Computed values

* Ca2LaTaO6 [C2/m], (010) surface, 5.9 Å film: HSE06 computed bandgap 3.9 eV
* Ag2GeTe3 [Cc, no. 9], germanium-site gallium, 1 in 6: LDA computed gap between the highest occupied and lowest unoccupied levels 0.000 eV
* In5N2PAs2 [Cm], Sb substituting for As, 1 in 6: r²SCAN length of lattice vector a 6.812 Å, b-axis length 20.28 Å, cell length c 3.966 Å, average distance from the dopant site to its 4 nearest neighbors 2.741 Å, change in average atomic volume 1.481 %
* Pd5ScTe [P4/mmm, no. 123]: r²SCAN length of lattice vector a 4.062 Å, cell length c 7.396 Å
* GaMnGe [P4/nmm, no. 129], gallium-site platinum, 1 in 8: BLYP electronic density of states near the Fermi level (within about 0.4 eV) 0.515 states/eV per atom, spin polarization P close to the Fermi level -20.26 %, total magnetic moment per cell 15.27 Bohr magnetons, largest single-site spin moment (m_max) 1.978 Bohr magnetons
* CuNiBa6 [P-31c, no. 163], nickel-site zinc, 1 in 4: r²SCAN substitution energy E_sub -0.2 eV
* NiCeAs [P-6m2, no. 187]: TM largest single-site spin moment (m_max) 0.628 Bohr magnetons
* TaHf3N4 [Pmm2, no. 25], neutral tantalum vacancy, 32-atom cell, from the pure elements: r²SCAN defect formation energy 1.9 eV
* scheelite-type ScVO4 [I41/a], (001) surface, 7.9 Å film: PET-MAD-S 1.6 (machine-learned potential) surface formation energy 0.6 J m-2
* Al6Ni4CoIr [I4mm, no. 107]: r2SCAN+rVV10 electronic density of states near the Fermi level (within about 0.4 eV) 0.466 states/eV per atom
* ReTl2Cl6(111) surface [Fm-3m, no. 225], 5.6 Å film: HISS (remark: not the ground state) total magnetic moment per atom 0.3 μB/atom
* In2La5As [I4/mcm, no. 140], neutral lanthanum vacancy (14-fold site), 32-atom cell: r2SCAN+SOC electronic density of states near the Fermi level (within about 0.4 eV) 0.823 states/eV per atom